Compound; Symmetry; Case; observed; Method; Result
Mg2MnF6; P42/mnm; -; -; r²SCAN+U; "ρ_calc 3.46 g/cm3; energy above the convex hull of competing phases 7 meV/atom"
Nb2Pt3; Immm; -; -; r2SCAN meta-GGA; "ρ_calc 15.95 g/cm3; energy above the convex hull of competing phases 21 meV/atom; cohesive energy 6.71 eV atom⁻¹; DOS(E_F) 0.56 per eV per atom"
B2 MnZn; Pm-3m; -; -; r2SCAN meta-GGA; "ρ_calc 7.07 g/cm3; energy above the convex hull of competing phases -10 meV/atom; cohesive energy 2.46 eV atom⁻¹; DOS(E_F) 0.37 per eV per atom"
Li5AlH8; Cmmm; -; -; r2SCAN meta-GGA; "ρ_calc 0.91 g/cm3; energy above the convex hull of competing phases 12 meV/atom; cohesive energy 2.52 eV atom⁻¹"
GaOF; P41212; -; -; r2SCAN meta-GGA; "ρ_calc 5.20 g/cm3; energy above the convex hull of competing phases 14 meV/atom; cohesive energy 4.62 eV atom⁻¹"
Ti3NiO; Cmcm; -; -; DFT (PBEsol); "ρ_calc 5.87 g/cm3; energy above the convex hull of competing phases 8 meV/atom; DOS(E_F) 0.74 per eV per atom"
Sm3Mn4Sn4; Immm; -; -; r2SCAN meta-GGA; "ρ_calc 7.46 g/cm3; energy above the convex hull of competing phases -26 meV/atom; DOS(E_F) 0.54 per eV per atom"
GaAlTe3; Cc; -; -; r²SCAN+rVV10; "ρ_calc 5.07 g/cm3; energy above the convex hull of competing phases 2 meV/atom; cohesive energy 3.31 eV atom⁻¹"
cotunnite-type barium fluoride; -; -; "density = 5.409 g/cm³ (orthorhombic); BaF2 (Fm-3m): cohesive energy = 366.7 kcal/mol"; r2SCAN meta-GGA; "ρ_calc 5.43 g/cm3; energy above the convex hull of competing phases 20 meV/atom; cohesive energy 5.43 eV atom⁻¹"
Ti3Se4; Cmmm; spin polarization neglected; -; r2SCAN meta-GGA; "ρ_calc 5.57 g/cm3; cohesive energy 4.70 eV atom⁻¹; DOS(E_F) 0.857 per eV per atom"
hexagonal boron nitride; -; -; density = 2.27 g/cm³ (hexagonal, ceramic, sintered), cohesive energy = 6.6 eV per atom (hexagonal); r²SCAN+rVV10; "ρ_calc 2.33 g/cm3; cohesive energy 6.96 eV atom⁻¹"
bismutocolumbite (bismuth niobate); -; -; BiNbO4 (phase not stated): density = 7.297 g/cm³ (from XRD lattice parameters); r2SCAN meta-GGA; "ρ_calc 7.24 g/cm3; energy above the convex hull of competing phases -38 meV/atom; cohesive energy 5.65 eV atom⁻¹"
Sr2CoTeO6; P21/c; -; -; r²SCAN+U; "ρ_calc 6.02 g/cm3; energy above the convex hull of competing phases -42 meV/atom"
BaHo2Te4; Pnma; -; -; r²SCAN+rVV10; "ρ_calc 6.66 g/cm3; energy above the convex hull of competing phases -41 meV/atom"
Ti3Si; P63/mmc; -; -; r2SCAN meta-GGA; "ρ_calc 4.61 g/cm3; energy above the convex hull of competing phases 59 meV/atom; cohesive energy 5.16 eV atom⁻¹; DOS(E_F) 0.82 per eV per atom"
Li4SrP3; P4/mmm; -; -; r2SCAN meta-GGA; "ρ_calc 2.41 g/cm3; energy above the convex hull of competing phases 14 meV/atom; DOS(E_F) 0.27 per eV per atom"
HfTiO4; P-1; -; HfTiO4 (Pbcn): density = 7.21 g/cm³; r²SCAN+U; "ρ_calc 7.39 g/cm3; energy above the convex hull of competing phases 17 meV/atom"
Sc4SiS2; Cmc21; -; -; r2SCAN meta-GGA; "ρ_calc 3.33 g/cm3; energy above the convex hull of competing phases 32 meV/atom; cohesive energy 5.30 eV atom⁻¹; DOS(E_F) 0.66 per eV per atom"
Y2Cu7Al3; P2/m; -; -; r2SCAN meta-GGA; "ρ_calc 6.34 g/cm3; cohesive energy 4.25 eV atom⁻¹; DOS(E_F) 0.407 per eV per atom"
AgMnAs2O7; P21/c; -; -; r²SCAN+U; "ρ_calc 4.93 g/cm3; energy above the convex hull of competing phases 11 meV/atom"
Y3Cu4Ge4; Immm; -; -; r2SCAN meta-GGA; "ρ_calc 7.00 g/cm3; energy above the convex hull of competing phases -21 meV/atom; cohesive energy 4.64 eV atom⁻¹; DOS(E_F) 0.19 per eV per atom"
In4GeS3; I4/mmm; -; -; r2SCAN meta-GGA; "ρ_calc 5.89 g/cm3; energy above the convex hull of competing phases 102 meV/atom; cohesive energy 3.23 eV atom⁻¹; DOS(E_F) 0.24 per eV per atom"
monoclinic iron germanide; -; -; -; r2SCAN meta-GGA; "ρ_calc 7.51 g/cm3; energy above the convex hull of competing phases 76 meV/atom; cohesive energy 4.24 eV atom⁻¹; DOS(E_F) 0.45 per eV per atom"
Ba4Hf3O10; I4/mmm; -; -; r2SCAN meta-GGA; "ρ_calc 7.86 g/cm3; energy above the convex hull of competing phases 0 meV/atom; cohesive energy 6.83 eV atom⁻¹"
Fe3Al2Ge4; Cmcm; -; -; DFT (PBEsol); "ρ_calc 7.08 g/cm3; energy above the convex hull of competing phases 39 meV/atom; DOS(E_F) 0.47 per eV per atom"
ScNi3Ge2; P63/mmc; -; -; r2SCAN meta-GGA; "ρ_calc 7.33 g/cm3; energy above the convex hull of competing phases 40 meV/atom; cohesive energy 4.83 eV atom⁻¹; DOS(E_F) 0.56 per eV per atom"
Cs2NaYCl6; Fm-3m; -; -; r²SCAN+rVV10; "ρ_calc 3.26 g/cm3; energy above the convex hull of competing phases -30 meV/atom; cohesive energy 4.03 eV atom⁻¹"
PrCuSn2; Cmcm; -; -; r2SCAN meta-GGA; "ρ_calc 7.68 g/cm3; energy above the convex hull of competing phases 24 meV/atom; DOS(E_F) 0.19 per eV per atom"
cubic double perovskite barium magnesium tungstate; -; -; -; r2SCAN meta-GGA; "ρ_calc 7.20 g/cm3; energy above the convex hull of competing phases -54 meV/atom; cohesive energy 6.09 eV atom⁻¹"
CsTe2S4; P21/c; -; -; r2SCAN meta-GGA; "ρ_calc 3.32 g/cm3; energy above the convex hull of competing phases 92 meV/atom; cohesive energy 2.73 eV atom⁻¹"
Zr2CuSi2; C2/m; -; -; r2SCAN meta-GGA; "ρ_calc 6.14 g/cm3; energy above the convex hull of competing phases 7 meV/atom; cohesive energy 5.73 eV atom⁻¹; DOS(E_F) 0.43 per eV per atom"
NaCa2; P4/nmm; -; -; r2SCAN meta-GGA; "ρ_calc 1.39 g/cm3; energy above the convex hull of competing phases 25 meV/atom; cohesive energy 1.72 eV atom⁻¹; DOS(E_F) 0.84 per eV per atom"